Within PBEsol on r2SCAN+rVV10 geometries, a Pca2_1 HfO2 (011) slab in vacuum (12 cation layers) (polar axis c, bare) (remark: not checked against measurements) is found to have an energy of the parent bulk crystal relative to the bulk monoclinic (P21/c) phase of 60.0 meV per cation.
a freestanding (001)-oriented tetragonal ZrO2 (P42/nmc) thin film with a thickness of 2 cation layers (indexed on a 3.6 × 3.6 × 5.2 Å cell, with 2 H2O taken up on each face per 26 Å² cell) was studied in LDA on r2SCAN+rVV10 geometries (remark: not checked against measurements), where its energy of the parent bulk crystal relative to the bulk monoclinic (P21/c) phase equals 54.7 meV per cation.